crystal & space group & theory & remark & mixing energy relative to Au and W in the Im$\bar{3}$m structure [meV per atom] \\
\hline
cubic AuW$_{3}$ & Fm$\bar{3}$m & GGA-PBE & doubtful: the cell and its end members may not have kept one structure & 544.9 \\